DFT results

MgHgZn2SeS3 (Cm) by PBEsol -> volume per atom 22.3 Å³ per atom
Y3Rh2PdIn3 (P-62m), (10-10) surface, 12.9 Å film by PBEsol -> E_vac − E_F 3.45 eV
InAl2C (#12) by PBEsol -> bulk elastic modulus 103 GPa
Mn3Co (P4/mmm) by PBEsol (remark: doubtful; without LO-TO splitting) -> top zone-centre optical mode 300 cm-1
Cd2Zn4S2TeSe3 (#8) by r2SCAN -> volume per atom 24.5 Å³ per atom
Pd3Cu7 (#2), Zn_Pd (next to 12 Cu), 1 out of 9 by HISS -> N(E) within ~0.4 eV of E_F 0.203 states/eV per atom
Na3TeF (#221) by PET-MAD-S 1.6 (machine-learned potential) -> bulk elastic modulus 35 GPa
VPt14Zn (#123), Au_Pt (site 1 of 5), 1 out of 28 by HSE06 -> N(E) within ~0.4 eV of E_F 0.699 states/eV per atom
Mg13Mn (C2/m), (110) surface, 14.2 Å film by r2SCAN (remark: not the ground state) -> average nearest-neighbor distance 2.957 Å, extent of the slab's atomic coordinates along the surface normal 12.96 Å, shortest interatomic distance 2.867 Å
InAl2Ga3Se5S (#8) by PET-OMAD-S+D3(BJ) (machine-learned potential) -> bulk elastic modulus 38 GPa
BaMg2S3 (#71), Se_S (6-fold site), 1 out of 27 by evGW0@r²SCAN -> computed largest spacing between adjacent energy levels near the Fermi level 3.478 eV, computed energy gap between occupied and unoccupied states 3.478 eV
TiCl2 (Fmm2) by PBEsol+DMFT -> maximum dynamically screened moment of a d shell in the paramagnetic state 0.056 μB, largest unscreened (instantaneous) d-shell local moment 1.547 μB